First-principles data

## TiTa8AlC6 (P-6m2)
PBE results
magnetic moment per atom: 0.02 μB/atom